Simulation summary

Q: What does HSE06 on r²SCAN+rVV10 geometries give for a vacuum-separated ZrO$_2$ (100) slab containing 6 cation planes and constructed from the cubic structure (space group Fm-3m) (each surface carrying 2 added H$_2$O per 26 Å²) (remark: the same calculation in r2SCAN+rVV10 missed its lab check; the film left that phase as it relaxed, and what it became depends on the search; the bare film was held to its symmetry)?
A: The reaction energy per H$_2$O taken up by the bare film (negative if exothermic) is -2.086 eV.

Q: What does PBEsol on r²SCAN+rVV10 geometries give for a freestanding (111) membrane of 5 cation layers taken from the rhombohedral R3 polymorph of HfO$_2$ (hkl with respect to a = 5.1 Å, b = 5.1 Å, c = 5.1 Å, both surfaces with 1 adsorbed HF per 44 Å² supercell, surfaces named by the as-cut polarization direction) (remark: not checked against measurements; the film left that phase as it relaxed, and what it became depends on the search; rough, as the bare film leaves this phase)?
A: The reaction energy per HF taken up by the bare film (negative if exothermic) is -2.115 eV.